compound  symmetry  system  functional  remark  highest Γ-point phonon frequency [cm^-1]
HgGa₂S₂Se₂  P1  -  DFT-PBEsol  without LO-TO splitting  340
K2TiWN4  I-4  -  PBEsol0+SOC  without LO-TO splitting  1086
Cu₃In₂Sn₃  R-3m  -  DFT-HSE06  doubtful: it relaxed to a cell whose proportions differ from the given one's by over 8%; without LO-TO splitting  218
AgCu₂  Cmcm  -  DFT-HSE06  without LO-TO splitting  196
C₄H₃Cl₂NS  P2₁/c  at 1.5 gigapascals  PET-OMAD-S+D3(BJ) (machine-learned potential)  without LO-TO splitting  3146
Fe4CoGa2  R-3m  -  MACE-MPA-0 (machine-learned potential)  without LO-TO splitting  230
Ti₃Si₅C₈  P3m1  -  PET-OMAD-S (machine-learned potential)  without LO-TO splitting  838
SnHg₂STe₂  P3m1  -  SG4  without LO-TO splitting  206
ordered AlTe₀.₅Se₀.₅  P-6m2  -  MACE-MPA-0+D3(BJ) (machine-learned potential)  without LO-TO splitting  400
Hg₂Cd₃Se₃Te₂  Cm  -  MACE-MPA-0 (machine-learned potential)  without LO-TO splitting  164
TiNb3Ga4  Pmm2  -  PET-OMat-S (machine-learned potential)  without LO-TO splitting  288
MnCo4Ge6  I-42m  -  SevenNet-l3i5 (machine-learned potential)  without LO-TO splitting  337
TaWNb₂Si₄Sb₄  I4mm  -  DFT-PBEsol  without LO-TO splitting  405
YWN3  C2/m  -  MACE-MPA-0 (machine-learned potential)  doubtful: it relaxed to a cell whose proportions differ from the given one's by over 8%; without LO-TO splitting  887
Pd6HfGe4  P-6m2  -  DFT-PBEsol  without LO-TO splitting  272
CaCr₂In₄  I4/mmm  -  PET-OMat-S (machine-learned potential)  not the ground state; without LO-TO splitting  218